First-principles data

Within rev-vdW-DF2, the reaction 1/2 [RhCl(CO)2]2(g) + 2 AlI3(g) → RhAl(s) + AlClI2(g) + 2 CO(g) + 2 I2(g) (remark: this method missed its lab check, putting depositions too far uphill) is found to have a ΔG_rxn (200 °C, each gas at 1 bar) of 0.53 eV, a ΔG_rxn (300 °C, each gas at 1 bar) of 0.21 eV and a ΔG_rxn (400 °C, each gas at 1 bar) of -0.10 eV.

Within r²SCAN+rVV10//rev-vdW-DF2, the reaction Ni(PF3)4(g) + 1/2 [AlCl3]2(g) + 3/2 H2(g) → NiAl(s) + 4 PF3(g) + 3 HCl(g) (remark: this method missed its lab check, putting depositions too far uphill) is found to have a ΔG_rxn (400 °C, each gas at 1 bar) of 0.61 eV.

the reaction Mo(PF3)6(g) + 9 H2(g) + 6 NH3(g) → Mo(s) + 3 N2(g) + 6 PH3(g) + 18 HF(g) was studied in RPBE//rev-vdW-DF2 (remark: this method missed its lab check, putting depositions too far uphill), where its ΔG_rxn (400 °C, each gas at 1 bar) equals -0.44 eV.

the conversion of gas-phase Ru(PF3)5 to solid elemental ruthenium and 5 equiv of PF3 gas was studied in r²SCAN+rVV10//rev-vdW-DF2 (remark: this method missed its lab check, putting depositions too far uphill), where its ΔG_rxn (200 °C, each gas at 1 bar) equals 0.03 eV.

the reaction 1/2 [RhCl(CO)2]2(g) + 1/2 SiH4(g) → Rh(s) + 1/2 SiCl2(g) + 2 CO(g) + H2(g) was studied in r²SCAN+rVV10//rev-vdW-DF2 (remark: this method missed its lab check, putting depositions too far uphill), where its ΔG_rxn (200 °C, each gas at 1 bar) equals 0.05 eV and its ΔG_rxn (300 °C, each gas at 1 bar) equals -0.29 eV.